stibnite Sb2S3 in Pnma | HSE06+D3(BJ) | computed band gap: 1.8 eV [lab value: band gap = 1.72 eV (orthorhombic, 298 K, direct)]
H-type La2Si2O7 in P-1, +1.5% uniaxial strain along [010], other dimensions held | DD-RSH-CAM | computed band gap: 8.5 eV
Ag3HfF7 in Cm, uniaxial strain ∥ [100]: -2.4% | hybrid DFT (HSE06) | computed band gap: 3.4 eV
Cs3K2AgSb2 in R-3m, (10-10) biaxial strain, ε∥ = -3.6%, ε⊥ = 0 | GW (G0W0@r²SCAN) | computed band gap: 2.2 eV